We ran r2SCAN+rVV10 on InCl₃ adsorbed on the clean Rh(111) surface (coverage 1.01 per nm², reacted: split into InCl (on Rh) and 2 × Cl (on Rh), 2 In-Cl bonds opened) (remark: this method missed its lab check; counts from the monomer, though the vapour can be largely dimers; other products may be lower) and found that its reactive adsorption energy E_ads vs. gas-phase adsorbate (more negative = stronger binding) is -4.11 eV. When an inhibitor layer of 1-octanethiol (bound by OctSH → C8H17S* + ½ H2) on bare W(110) slab (1.48 nm² cell, 0.7 molecules per nm²) is calculated with r2SCAN+rVV10, the surface work function is 4.04 eV. When the gas-phase protolysis Ir(Me-amd)(CO)2 + N2H4 → Ir(NH2NH)(CO)2 + HMe-amd (HMe-amd: N,N'-dimethylacetamidine, Me-amd: N,N'-dimethylacetamidinate) is calculated with PW6B95-D3(BJ)//ωB97X-D3(BJ) (remark: the same calculation in ωB97M-V missed its lab check on activation energies; the saddle lies below the separated products), the ΔH‡(298 K) relative to separated reactants on the singlet surface is -9.5 kJ/mol. We ran ωB97M-V//ωB97X-D3(BJ) on the gas-phase fragmentation of CHBrI⁺ to I⁺ and neutral CHBr (remark: not checked against measurements; a ground state's spin is unsure) and found that its energy of dissociation at 0 K is 4.70 eV. When interstitial C at a Σ5 (310)[001] symmetric tilt grain boundary in C1-structured CoSi₂ (most stable site, one solute atom per 0.89 nm²) is calculated with r²SCAN, the distance from the C solute to the nearest Si atom is 1.89 Å, the distance from the C solute to the nearest Co atom is 2.10 Å, the net atomic charge of the C solute (Bader) is -2.22 e and the V_Vor(C solute) is 10.4 Å3. When gaseous Rh(acac)(cod)⁻ (anion of: (acetylacetonato)(1,5-cyclooctadiene)rhodium) is calculated with ωB97M-V//ωB97X-D3(BJ) (remark: the ion is at best metastable), the ground state multiplicity M is 2. When (cyclopentadienyl)tris(dimethylamido)hafnium adsorbed on a full inhibitor layer of 1,2,4-triazole (bound by triazole → C2H3N3*; 3.8 per nm²) on bare Ru(0001) slab (1.57 nm² cell) is calculated with r2SCAN+rVV10 (remark: not checked against measurements), the molecular adsorption energy (negative if bound) is -0.98 eV. When a top Hf atom (originally bonded to 5 O) carrying 4 CF3COO (the surface has 4 H on its O atoms) on clean amorphous HfO₂ surface (1.19 nm² cell) is calculated with r2SCAN+rVV10 (remark: a state may be metastable; crowded by its periodic images; one patch of a glass that a learned potential made), the atomic charge of Hf from Bader analysis is 2.74 e, the sum of the Bader charges of the ligands is -3.09 e, the outward displacement of the Hf atom is 2.17 Å, the d_min(Hf–surface) is 1.99 Å and the CN of Hf to the surface (remaining bonds, excluding ligands) is 2. We ran PBE0-D3(BJ)/SMD//B3LYP-D4 with no outer waters on the formation of [Zn(C₂H₃O₂)₂(H₂O)₄] from [Zn(C₂H₃O₂)(H₂O)₅]⁺ and C₂H₃O₂⁻ in aqueous solution with loss of H₂O (ligand, in any protonation state: acetate) (remark: the same calculation in ωB97M-V/SMD missed its lab check; the method's mean absolute error on like measurements is 8.8 log units) and found that its log10 of the association constant at 25 °C is 5.3. We ran r2SCAN+rVV10 on a stack of α-In2Se3-type In2S3 (fourfold side down), α-In2Se3-type In2S3 (fourfold side up) and α-In2Se3-type In2S3 (fourfold side up) (bottom to top) in AbBcA BaCcB CbAaC stacking (sites lettered from the bottom, anions in capitals) (remark: not checked against measurements; rough, as the gap is nearly or fully closed) and found that its interlayer binding energy per unit area per interface is 16.14 meV Å⁻², its electrostatic potential jump from the vacuum below to the vacuum above is 1446.8 mV and its P_2D (out of plane, positive upward) is 12.81 pC/m. We ran r²SCAN on an O atom (bonded to 3 In; 2.66 Å from the defect) at an O vacancy (charge 0; the missing O was bonded to 1 In, 1 Ga and 1 Zn; nearest metals Ga at 1.5 Å, In at 1.7 Å, Zn at 2.3 Å, In at 3.2 Å and Zn at 3.4 Å) in a-In–Ga–Zn–O with cation ratio In:Ga:Zn = 4:2:3 (remark: not checked against measurements; a learned potential made the glass; with the core hole its sign may differ) and found that its initial-state oxygen 1s core-electron binding energy minus its mean value in the film without defects is 0.19 eV and its initial-state chemical shift of the O 1s XPS binding energy from the same atom's defect-free value is 0.24 eV. When Zn-doped polar orthorhombic Hf₀.₅Zr₀.₅O₂ (Pca2₁) with Zn on 3.12% of cation sites and charge-compensating vacancies on 1.56% of O sites (stress-free, one quasi-random Zr16Hf15ZnO63 cell) is calculated with DFT-LDA, the one third of the trace of the static dielectric tensor at fixed strain is 23.0, the static dielectric constant along the long a axis at fixed strain is 20.0, the ε22(0), electronic plus ionic, at fixed strain is 24.7 and the εcc(0) at fixed strain, c being the polar axis is 24.3. When the gas-phase dissociative electron attachment e⁻ + LaCl2(NMe2) → LaCl2 + NMe2⁻ is calculated with ωB97M-V//ωB97X-D3(BJ) (remark: not checked against measurements), the 0 K thermochemical threshold energy is 3.31 eV. We ran r2SCAN-D4/SMD//B3LYP-D4 on the aqueous cleavage of the Sn-O bond of Sn(OH)3-OSi(OH)3 (a cluster model of a silicate of Sn) by water (3 further explicit waters, in pure water, hydrolysis) (remark: this method missed its lab check; includes the metal's uptake of water; the metal may hold too few waters; forms with a further bridge, which can be much lower, were left out) and found that its ΔG(separated reactants → reactant complex) at 25 °C is -54.3 kJ/mol and its product-complex free energy at 25 °C, referenced to the free reactants is -29.2 kJ/mol. When a C atom (bonded to H and 2 C, and to Mo of the surface) of intact adsorbed acetylacetone (enol) on Mo(110) (clean surface) (coverage 0.89 per nm²) is calculated with PBEsol ΔSCF on r2SCAN+rVV10 geometries (remark: its lab check passed, but had no case like this), the C 1s XPS peak position on a Fermi-referenced binding-energy scale calibrated with one measured line is 284.28 eV. We ran r²SCAN on CsCl-type IrAl with its (110) face coated by a thin layer of melt-quenched TiN (layer of 43 atoms per nm², mean of 2 samples, 101 Å² surface cell) (remark: a learned potential made the layer) and found that its average Al–N bond length between deposited atoms and the substrate is 2.19 Å, its average Al–Ti bond length between deposited atoms and the substrate is 3.07 Å and its average Ir–Ti bond length between deposited atoms and the substrate is 2.84 Å. We ran HISS on interstitial H in amorphous In-Ga-Zn-O with an In:Ga:Zn atomic ratio of 5:1:3 (168-atom sample no. 6) (remark: a learned potential made the glass; not checked against measurements) and found that its position of the (+1/-1) defect level below the bottom of the conduction band (energetically most favourable site for each charge, hydride centres only at -1) is -0.97 eV and its EC − ε(+1/-1) with each charge state at its lowest-energy site is -0.63 eV. When Ta₅N₆ in P6₃/mcm is calculated with RPBE//rev-vdW-DF2 (remark: not checked against measurements), the heat of formation is -0.93 eV atom⁻¹. We ran r²SCAN on an O atom (neighbours Ga at 1.80 Å (which has 3 O), Zn at 1.98 Å (4 O), In at 2.12 Å (5 O); 2.98 Å from the defect) at an O vacancy (charge +1; the missing O was bonded to 1 In, 1 Ga and 2 Zn; nearest metals Ga at 2.0 Å, Zn at 2.1 Å, Zn at 2.3 Å, In at 2.6 Å and Ga at 3.3 Å) in a-In–Ga–Zn–O with cation ratio In:Ga:Zn = 3:1:2 (remark: not checked against measurements; a learned potential made the glass; this form is never the stable one in HSE06) and found that its ¹⁷O isotropic hyperfine coupling constant is -51.8 MHz, its smallest-magnitude ¹⁷O A-tensor principal component is -34.9 MHz, its principal ¹⁷O HFCC (middle in magnitude) is -35.6 MHz and its ¹⁷O hyperfine tensor eigenvalue of greatest magnitude is -84.8 MHz. We ran rev-vdW-DF2//r2SCAN+rVV10 on AlMe3 adsorbed on Si(111), with one OH on each top Si atom (coverage 0.87 per nm², intact) (remark: not checked against measurements; an idealized termination; counts from the monomer, though the vapour can be largely dimers) and found that its E_ads (negative for stable adsorption) is -1.03 eV. We ran r2SCAN+rVV10 on the reaction [C3H8Si]H* + RuO4 → [C3H8Si]ORuO2(OH)* at a full inhibitor layer of (dimethylamino)trimethylsilane (bound by SiMe3(NMe2) + H* → SiC3H9* + C2H7N; 2.8 per nm²) on OH-terminated amorphous SiO₂ (4.1 OH nm⁻²) (1.45 nm² cell) (remark: not checked against measurements; an unconfirmed saddle; one patch of a glass that a learned potential made; the slab has a lower form) and found that its ΔE‡ relative to the separated reactants is 0.84 eV and its activation barrier from the adsorbed state is 1.29 eV. When GaN in P6₃mc (wurtzite structure, under a constant hydrostatic pressure of 4 GPa, in shear on (0001) along [1-100], other stresses relaxed, stress and strain counted from the hydrostatic state) is calculated with r²SCAN, the separation of the gallium–nitrogen neighbours most extended by the load when sheared to 0% strain is 1.942 Å, the separation of the gallium–nitrogen neighbours most extended by the load when sheared to 1.4% strain is 1.943 Å, the separation of the gallium–nitrogen neighbours most extended by the load when sheared to 3.5% strain is 1.943 Å, the separation of the gallium–nitrogen neighbours most extended by the load when sheared to 7% strain is 1.946 Å, the separation of the gallium–nitrogen neighbours most extended by the load when sheared to 10.5% strain is 1.951 Å and the separation of the gallium–nitrogen neighbours most extended by the load when sheared to 14% strain is 1.958 Å. When Si substitution for Ni at the (011) TB in MnP-type NiSi (one antisite atom per 0.66 nm²) is calculated with RPBE (remark: not checked against measurements), the Rice-Wang change in reversible work of separation per antisite atom (negative if embrittling), antisite atom at its energetically preferred site on either cleaved surface is -1.15 eV. When the transition state of the gas-phase reaction Al(CH3CH(CH3)O)(CH3)2 + Si(O)(OSiH3)3 → Al(CH3CH(CH2)O)(CH3)2 + Si(OH)(OSiH3)3 (doublet path; second reactant: a molecular model of a non-bridging oxygen, which is an Si-O radical; surface modeled: silica) is calculated with ωB97X-D3(BJ), the magnitude of ν_imag is 1203 1/cm, the Al–O distance for the extra bond between the two reactants is 1.86 Å, the Mayer bond order of the additional Al–O bond between the two reactants is 0.65, the Hirshfeld charge of the first reactant fragment is 0.17 e and the spin density summed over the first reactant's atoms is 0.81.